Simulation summary

Compound; System; Theory; Remark; EB(Hf 4f7/2) (adsorbate-free surface E_vac = 0, calibrated to one experimental line) [eV]
clean (-111)-oriented monoclinic HfO2 surface; "surface Hf atom (bonded to 6 O, and to F of the adsorbate; 1.1 Å below the adsorbate-free surface's top heavy atom) beside intact adsorbed CF4, surface coverage 0.76 nm⁻²"; PBEsol ΔSCF on r²SCAN+rVV10 geometries; "its lab check passed, but had no case like this; its calibration, in a metal, may not carry over; less sure for a transition metal in a compound"; 21.53